First-principles data

PbCu2O3 (Cmmm) by r²SCAN => volumetric mass density 7.748 g cm⁻³, mean nearest-neighbour distance 2.021 Å, lattice parameter a 3.911 Å, lattice constant b 11.58 Å, c 3.617 Å, average Pb-site bond length (8 nearest neighbors) 2.680 Å
SrLa2S2H4 (I4/mmm) by HSE => volumetric mass density 4.582 g cm⁻³, mean nearest-neighbour distance 2.598 Å, lattice parameter a 4.050 Å, c 19.16 Å, average La-site bond length (4 nearest neighbors) 2.540 Å
PdAu5 (Cmmm) by r²SCAN => volumetric mass density 17.71 g cm⁻³, mean nearest-neighbour distance 2.853 Å, lattice parameter a 4.148 Å, lattice constant b 12.06 Å, c 4.093 Å, average Pd-site bond length (12 nearest neighbors) 2.880 Å
K1 Na2 P1 (Fm-3m) by r²SCAN => volumetric mass density 2.094 g cm⁻³, mean nearest-neighbour distance 3.103 Å, lattice parameter a 7.166 Å, average P-site bond length (8 nearest neighbors) 3.103 Å